{"compound": "an O vacancy with added H near the interface of SiO2 on Si(001)", "system": "5.3 Å into the amorphous SiO2 from interface 1", "method": "TASK", "remark": "one site in one model; one charge is only metastable; the same calculation in HSE06 missed its lab check", "transition level above valence band of Si (0/-1) [eV]": 1.26}